DFT results

We ran RPBE//rev-vdW-DF2 on adsorbed I atoms on the Ru/Si-terminated RuSi(110) facet, CsCl prototype (slab cell with a surface area of 0.97 nm²) (remark: not checked against measurements) and found that its mean formation energy per adsorbate at 7.2 per nm², against I2(g) is -0.57 eV and its mean formation energy per adsorbate at 8.2 per nm², against I2(g) is -0.35 eV. We ran rev-vdW-DF2 on an adlayer of TiCp on Si-terminated C54-TiSi2(111) (slab cell with a surface area of 1.36 nm²) (remark: not checked against measurements; lies above a mixture of thinner and denser layers in rev-vdW-DF2) and found that its average formation energy per adsorbed species at 3.7 per square nanometre, referred to solid titanium and the gases CH₄ and H₂ is 3.80 eV. We ran optB88-vdW//rev-vdW-DF2 on an adlayer of (CH3)3CN on Mo/Si-terminated tetragonal MoSi2(110) (1.25 nm² cell) (remark: not checked against measurements) and found that its integral formation energy per adsorbate at 0.8 nm⁻² coverage, vs. CH₄(g), NH₃(g) and H₂(g) is 1.13 eV, its integral formation energy per adsorbate at 1.6 nm⁻² coverage, vs. CH₄(g), NH₃(g) and H₂(g) is 1.25 eV, its integral formation energy per adsorbate at 2.4 nm⁻² coverage, vs. CH₄(g), NH₃(g) and H₂(g) is 1.34 eV and its integral formation energy per adsorbate at 3.2 nm⁻² coverage, vs. CH₄(g), NH₃(g) and H₂(g) is 1.52 eV. When CN on Ir(211) (slab cell with a surface area of 1.09 nm²) is calculated with optB88-vdW//rev-vdW-DF2, the integral formation energy per adsorbate at 9.1 nm⁻² coverage, vs. CH₄(g), NH₃(g) and H₂(g) is 2.35 eV and the integral formation energy per adsorbate at 11.0 nm⁻² coverage, vs. CH₄(g), NH₃(g) and H₂(g) is 2.55 eV.